First-principles data

vacuum-separated HfO<sub>2</sub> (-111) slab containing 6 cation layers and constructed from the monoclinic structure (space group P21/c), 1 Hf of the second cation layer replaced by Ba, with 1 O vacancy, per 44 Å² cell, no adsorbates by r²SCAN+rVV10 (remark: this method missed its lab check) -> segregation energy from the film's middle (negative if favorable) -0.432 eV per Ba